First-principles data

At the binary-encounter-Bethe (BEB) theory on G0W0 levels//ωB97X-D3(BJ) level, gaseous B(OH2) (name: aquaboron) (remark: not checked against measurements) shows an E(σ$_{max}$) for electron-impact ionization of 63 eV.
At the transition-state theory on PBEsol with r2SCAN+rVV10's prefactor level, one Ta adatom at the A step of Re(0001), the step with a square microfacet (remark: the same calculation in r2SCAN+rVV10 missed its lab check on barriers; the prefactor is assumed, and may be tenfold off) shows a push-out rate per path for descending the step at 25 °C of 83 s⁻¹, a push-out rate per path for descending the step at 100 °C of 10000 s⁻¹, a push-out rate per path for descending the step at 250 °C of 2.4e+06 s⁻¹ and a push-out rate per path for descending the step at 400 °C of 5e+07 s⁻¹.
According to HSE, F interstitial near the amorphous Al$_{2}$O$_{3}$/amorphous InGaZn$_{4}$O$_{7}$ interface (host a-Al$_{2}$O$_{3}$, depth from interface 1: 5.3 Å, bonded neighbors: 2 Al at q = +1, 1 Al at q = -1) (remark: one site in one model; its depth differs with its charge) has a net spin polarization N↑ − N↓ in charge state -1 of 0.00 Bohr magnetons, a shortest bond distance from the F atom, to a neighbouring Al, charge state -1 of 1.685 Å and an atomic charge of F in the intrinsic atomic orbital basis, charge state -1 of -0.56 e.
At the DD-PBE0 on HSE06 geometries level, W on In's site next to Zn on Ga's site in InGaZnO4 (P2/m) (Ga and Zn ordered in rows, charge 0, spin 1, on the In site with 6 O at a mean 2.19 Å, about Cs symmetry, nucleus: W with 6 O at 2.02 to 2.14 Å, part of the defect and with the most spin) (remark: sensitive to the k-mesh) shows a Voronoi spin population of the atom of 1.525 electrons.
At the r2SCAN+rVV10 level, the etch step (*O)3SiF + HF(g) + HF(g) → (*O)2SiF2 + *OH + HF(g) (HF breaking the Si-O back bond, with a second HF as the proton's relay) on α-SiO$_{2}$ (cristobalite) (101) functionalized with 4.9 NH$_{2}$ groups per nm² (periodic slab with a lateral area of 1.63 nm²) (remark: this method missed its lab check on barriers; a better way to the gas may need less; the surface is metastable, as it has a lower form) shows an overall activation energy (maximum energy rise from any state to any later state, desorption included) of 1.56 eV.
At the rev-vdW-DF2 level, Ir(acac)3* ⟶ Ir(acac)2* + acac* over Ir(211) at a precoverage of 5.5 NH nm⁻² (1.82 nm² cell, acac: acetylacetonate) (remark: the layer rearranges into a higher form than its reference, and a lower one may exist; the search may have missed a lower arrangement of the layer; DFT didn't follow the whole path) shows a breaking Ir-O bond distance at the TS of 2.74 Å, a magnitude of the TS imaginary frequency with the slab atoms held fixed of 91 cm^-1, a q$_{Bader}$(ads) at the TS of -0.25 e and a zero-point energy correction to the forward activation energy of -0.09 eV.
According to HSE06 ΔSCF on r2SCAN+rVV10 geometries, a Hf atom (in C12H33HfN4; bonded to 4 N, and to 2 O of the surface) of reacted Hf(NEtMe)4 (turned into C12H33HfN4 (with H from the slab, on Hf and O)) on hydroxylated m-HfO$_{2}$($\bar{1}$11) with 2.3 terminal OH, 2.3 bridging OH and 2.3 H$_{2}$O per nm² (surface coverage 0.76 nm⁻²) (remark: not checked against measurements; other products may be lower; less sure for a transition metal in a compound) has a shift in Hf 4f7/2 binding energy from that of Hf with 4 N nearest neighbours in Hf(NEtMe)4 vapour of 0.64 eV.
At the RPBE ΔSCF on r2SCAN+rVV10 geometries level, a C atom (in C7H13N2Ti; bonded to H, 2 C and Ti; one of 5 alike) of the adsorbed product of the step N-Ti(C5H5)(NMe2)2* + NH3 → N-Ti(C5H5)(NH2)(NMe2)* + HNMe2 (earlier: TiCp(NMe2)3 binds at N-H and loses NMe2 as HNMe2) on NH-terminated TiN(111) (1 ML of NH on the sites of the next N layer) (surface coverage 1.08 nm⁻²) (remark: not checked against measurements; an idealized termination; the product may have lower forms; the hole is probably overscreened in this small cell; a charge-transfer final state, so the main line may lie higher) shows a core-level C 1s binding-energy shift (relative to C bonded to H, 2 C and Ti in gaseous TiCp(NMe2)3, after adding the adsorbate-free surface's work function) of -1.84 eV.
According to optB88-vdW//rev-vdW-DF2, N2H4 adsorbed on Mo(110) precovered with 1.1 PhMe per nm² (simulation cell of 1.75 nm² in the surface plane) (remark: the same calculation in rev-vdW-DF2 missed its lab check on clean surfaces) has an E$_{ads}$ (negative if bound) of -1.52 eV.
At the rev-vdW-DF2 level, an ordered monolayer of the phosphonic acid C11H25O4P (R-PO(OH)2 → RPO3H* + H*, R = 11-hydroxyundecyl, H* on a surface anion) on bare m-ZrO$_{2}$($\bar{1}$11) surface (remark: not checked against measurements; a small difference, which magnifies errors; at one density or more, a proton has passed between the heads, so the equation gives their average form; at one density or more, protons moved, so the layer isn't quite the equation's product) shows an energy change per molecule added on taking the packing density from 2.25 to 4.51 per nm² (negative if energy is released) of -2.8 eV.
At the r2SCAN ΔSCF on r2SCAN+rVV10 geometries level, a C atom (in C4H11O3P; bonded to 2 H, C and P) of reacted BuPO3H2 (bonded to the surface, from which Cl came loose) on Si(100)-(2×1) with the dangling bond of every dimer atom saturated by one Cl (surface coverage 0.42 nm⁻²) (remark: its lab check passed, but had no case like this; other products may be lower) shows a C 1s binding energy (referenced to the vacuum level of the adsorbate-free surface, calibrated to one measured line) of 291.13 eV.
According to r2SCAN with half a core hole, an O atom (neighbours Zn at 1.86 Å (which has 3 O), In at 2.15 Å (6 O), In at 2.17 Å (6 O), In at 2.31 Å (5 O); 2.54 Å from the defect) at an O vacancy (charge 0; the missing O was bonded to 2 In, 1 Ga and 1 Zn; nearest metals Ga at 1.7 Å, In at 2.1 Å, In at 2.4 Å, Zn at 2.7 Å and Zn at 2.9 Å) in a-In–Ga–Zn–O with cation ratio In:Ga:Zn = 2:1:3 (spectral broadening 1 eV, measured ZnO peak used as the energy calibration standard) (remark: such values missed their lab check; a learned potential made the glass; it may ionize in a larger cell) has an O K-edge XANES onset energy at σ = 0.25 Mb of 531.49 eV, an O K-edge XAS centroid (528–548 eV) of 538.65 eV, an energy position of peak 1 of 3 in the O K-edge X-ray absorption near-edge structure of 534.0 eV, an O K-edge absorption peak energy (2nd of 3 peaks) of 536.8 eV and an energy of the 3rd of 3 peaks in the O K-edge XAS spectrum of 541.3 eV.
According to r2SCAN+rVV10, an interstitial H atom close to the interface of amorphous HfO$_{2}$ with single-layer WSe$_{2}$ (depth of 5.3 Å in amorphous HfO$_{2}$ from interface 1, 1 O neighbor(s) in charge state +1, 3 Hf neighbor(s) in charge state -1) (remark: one site in one model; one charge is only metastable; the same calculation in HSE06 missed its lab check) has an energy separation from the monolayer WSe$_{2}$ VBM up to the (0/-1) transition level of -0.26 eV.
At the HSE06 on r2SCAN geometries level, an O atom (bonded to 2 In and 1 Ga at 1.82 to 2.35 Å) in amorphous In-Ga oxide (In:Ga = 1:5) (defect-free, quenched sample 8) (remark: such values missed their lab check; a learned potential made the glass) shows a ¹⁷O QCC (C_Q) of 4.46 MHz.
According to HSE, an O vacancy with added H near the interface of GeO2 on Ge(001) (0.4 Å into the amorphous GeO2 from interface 1) (remark: one site in one model; the passivant doesn't stay bonded at the defect; not checked against measurements) has an energy of passivation with H$_{2}$ molecules as the source or sink of atoms (E$_{F}$ midway between the Ge VBM and CBM, negative if exothermic) of -0.08 eV.
According to r2SCAN+rVV10, the ligand transfer F* + Sn(acac)2 → acac* + SnF(acac), which hands acac to a top Sn atom (originally bonded to 5 O and 1 F) on surface-fluorinated rutile-type SnO$_{2}$(110) with an areal F density of 9.3 nm⁻² (lateral cell area of 1.29 nm²) (remark: a structure isn't fully relaxed; its electronic state is in doubt; sensitive to the slab's thickness) has a ZPE contribution to the adsorption energy of the unreacted adsorbed state of 0.02 eV.